Simulation summary

- PdPtSe3S in No. 8: r2SCAN+D3(BJ) density 7.308 g/cm³, mean distance to the nearest neighbour 2.452 Å, lattice constant a 11.50 Å, lattice constant b 3.635 Å, lattice constant c 6.307 Å, β of the conventional cell 100.5 °
- Ga3AlRu2 in No. 5: HSE density 8.754 g/cm³, mean distance to the nearest neighbour 2.556 Å, lattice constant a 4.710 Å, lattice constant b 8.113 Å, lattice constant c 4.943 Å, β of the conventional cell 118.3 °
- Pb2Th2IBr11 in No. 1: r²SCAN density 5.112 g/cm³, mean distance to the nearest neighbour 2.885 Å, lattice constant a 7.213 Å, lattice constant b 7.224 Å, lattice constant c 13.50 Å, mean distance from I to its 2 nearest neighbours 3.129 Å
- VMn2Ca2O8 in No. 5: HSE density 4.065 g/cm³, mean distance to the nearest neighbour 1.926 Å, lattice constant a 11.04 Å, lattice constant b 5.951 Å, lattice constant c 4.894 Å, β of the conventional cell 110.3 °
- Pb14Pt3Pd3 in No. 160: r²SCAN density 12.44 g/cm³, mean distance to the nearest neighbour 2.929 Å, lattice constant a 14.21 Å, lattice constant c 8.717 Å, mean distance from Pt to its 9 nearest neighbours 2.987 Å, mean distance from Pd to its 9 nearest neighbours 2.985 Å
- VCa6SO7 in No. 216: GGA-PBEsol density 3.236 g/cm³, mean distance to the nearest neighbour 2.176 Å, lattice constant a 9.632 Å, mean distance from O to its nearest neighbour 2.048 Å, mean distance from S to its nearest neighbour 2.520 Å
- LuNaSeS in No. 10: HSE density 5.476 g/cm³, mean distance to the nearest neighbour 2.787 Å, mean distance from Se to its 6 nearest neighbours 2.864 Å, mean distance from S to its 6 nearest neighbours 2.870 Å
- Pt9TiZr2 in No. 164: r²SCAN density 17.27 g/cm³, mean distance to the nearest neighbour 2.798 Å, lattice constant a 5.649 Å, lattice constant c 6.911 Å, mean distance from Ti to its 12 nearest neighbours 2.806 Å, mean distance from Zr to its 12 nearest neighbours 2.832 Å